When LaAuTe2 (R-3m) is calculated with DFT-HSE06 (remark: doubtful: it includes the strain energy of another functional's geometry), the E_f is -0.94 eV atom⁻¹.

We ran DFT-PBEsol on Ir3CuAl4 (I4/mmm) (I4/mmm ordered phase, 50% dissimilar pairs) and found that its E_f is -0.75 eV atom⁻¹.

When Sc2TaN3O (Immm) is calculated with DFT-PBEsol, the E_f is -1.57 eV atom⁻¹.

When In4GeP2Te (I-42m) is calculated with PET-OMAD-S+D3(BJ) (machine-learned potential), the E_f is -0.07 eV atom⁻¹.